{"formula": "Au(001) deposited on Y2O3(110)", "xc": "r2SCAN+rVV10", "remark": "this method failed a lab check: a work of adhesion's change between two substrates", "work of separation W_sep [J m⁻²]": 1.05, "effective work of adhesion min(W_sep, 2γ_metal) [J m⁻²]": 1.05, "contact angle θ [°]": 104}